With PBEsol on r2SCAN geometries, we obtain for a potassium-on-nickel substitution (K_Ni) in trigonal Al₃Ni₂ (P3̄m1) (rich limits set by the pure elements or spontaneous vacancies, ignoring other compounds) (remark: not checked against measurements) a solution energy (Ni-rich, K from bulk K) of 6.41 eV and a solution energy (Al-rich, K from bulk K) of 4.85 eV. Calculations on K on Ti's site in Ti2AlC (P63/mmc) with r²SCAN (remark: not checked against measurements) yield a solution energy (against bulk K and bulk Ti) of 6.27 eV.